Crystal & Space group & Case & Functional & Remark & Result \\
\hline
2H-aluminum nitride & - & Ti-for-Al substitution neighboring a Si-for-Al substitution, charge 0, spin 1, about C1 symmetry & DD-PBE0 on HSE06 geometries & - & combined contribution of all aluminum atoms to the net spin magnetisation 0.16 electrons; combined contribution of all nitrogen atoms to the net spin magnetisation 0.24 electrons; combined contribution of all silicon atoms to the net spin magnetisation 0.01 electrons; combined contribution of all titanium atoms to the net spin magnetisation 1.59 electrons \\
ordered Hf$_{0.5}$Zr$_{0.5}$O$_2$ & Pc & Si-for-Hf substitution neighboring an Al-for-Zr substitution, polar orthorhombic phase, Hf and Zr in alternate (001) planes, charge 0, spin 1/2, about C1 symmetry & PBEsol on HSE06 geometries & a lower, rearranged state exists & combined contribution of all aluminum atoms to the net spin magnetisation 0.00 electrons; combined contribution of all hafnium atoms to the net spin magnetisation 0.00 electrons; combined contribution of all oxygen atoms to the net spin magnetisation 1.02 electrons; combined contribution of all silicon atoms to the net spin magnetisation -0.01 electrons; combined contribution of all zirconium atoms to the net spin magnetisation -0.01 electrons \\
cubic diamond (carbon) & - & substitutional N dopant neighboring a substitutional Al dopant, charge +1, spin 1/2, about Cs symmetry & DD-PBE0 on HSE06 geometries & probably depends on the cell's size & combined contribution of all aluminum atoms to the net spin magnetisation 0.05 electrons; combined contribution of all carbon atoms to the net spin magnetisation 0.95 electrons; combined contribution of all nitrogen atoms to the net spin magnetisation 0.00 electrons \\
alpha-Al2O3 & R-3c & Y on Al's site next to a vacancy of Al, charge 0, spin 1/2, about C1 symmetry & r2SCAN on HSE06 geometries & a lower, rearranged state exists & combined contribution of all aluminum atoms to the net spin magnetisation -0.02 electrons; combined contribution of all oxygen atoms to the net spin magnetisation 1.02 electrons; combined contribution of all yttrium atoms to the net spin magnetisation 0.00 electrons \\
bixbyite indium oxide & Ia$\bar{3}$ & Ga-for-In substitution neighboring an Al-for-In substitution, charge +1, spin 1/2, on the In site with 6 O at a mean 2.18 Å and the In site with 6 O at a mean 2.19 Å, about C1 symmetry & DD-PBE0 on HSE06 geometries & - & combined contribution of all aluminum atoms to the net spin magnetisation -0.01 electrons; combined contribution of all gallium atoms to the net spin magnetisation -0.01 electrons; combined contribution of all indium atoms to the net spin magnetisation -0.01 electrons; combined contribution of all oxygen atoms to the net spin magnetisation 1.03 electrons \\